## MgCaO2 [R-3m], +1% biaxial strain in the (11-20) plane
rigid-ion Morse (force field) results
strain energy per atom: 1.635 meV per atom
average in-plane normal stress (+ tensile, − compressive): 2.247 GPa

## NbNi3 [Pmmn], +1.5% biaxial strain in the (001) plane
PET-MAD-S 1.6 (machine-learned potential) results
strain energy per atom: 5.811 meV per atom
average in-plane normal stress (+ tensile, − compressive): 5.148 GPa

## Ga2PAs [Pmn21], +0.8% uniaxial strain along [010]
GFN1-xTB (tight binding) results
strain energy per atom: 0.385 meV per atom
applied uniaxial stress (σ > 0 for tension): 0.687 GPa

## monoclinic TiO [C2/m], -3% biaxial strain in the (001) plane
PET-MAD-S 1.6 (machine-learned potential) results
strain energy per atom: 26.62 meV per atom
average in-plane normal stress (+ tensile, − compressive): -13.98 GPa

## GaScO3 [R-3], -0.75% uniaxial strain along [11-20]
GGA-PBEsol results
strain energy per atom: 0.436 meV per atom
applied uniaxial stress (σ > 0 for tension): -1.569 GPa

## ordered Cd0.5Zn0.5Se0.5Te0.5 [P3m1], +0.75% biaxial strain in the (11-20) plane
Stillinger-Weber (force field) results
strain energy per atom: 0.954 meV per atom
average in-plane normal stress (+ tensile, − compressive): 0.734 GPa

## Fe2CoPtNi8 [Amm2], -3.6% uniaxial strain along [001]
PET-OMat-S (machine-learned potential) results
strain energy per atom: 13.10 meV per atom
applied uniaxial stress (σ > 0 for tension): -10.92 GPa

## Si5C3Ge2 [I-4m2], +3% biaxial strain in the (001) plane
SevenNet-0 (machine-learned potential) results
remark: doubtful: it relaxed to a cell whose proportions differ from the given one's by over 8%
strain energy per atom: 12.71 meV per atom
average in-plane normal stress (+ tensile, − compressive): 4.860 GPa